Formula	Space group	System	Functional	Remark	Result
TaRuCoMg	F-43m	on the lattice of TaRuCoZn	r2SCAN+rVV10	-	density of states within about 0.2 eV of the Fermi level 0.127 states/eV per atom; largest spin moment on one atom 0.017 μB
CuCd2Zn3O6	R3	-	DFT (LDA)	-	density of states within about 0.4 eV of the Fermi level 0.353 states/eV per atom; spin polarisation near the Fermi level -54.29 %; largest spin moment on one atom 0.562 μB
MgInAl	Imma, No. 74	-	PET-OMAD-S (machine-learned potential)	-	lowest optical phonon at the zone centre (negative if imaginary) -72.37 cm⁻¹
Mo6Ge2P	P-62m, No. 189	-	optB86b-vdW	doubtful: it includes the strain energy of another functional's geometry	formation energy -0.17 eV/atom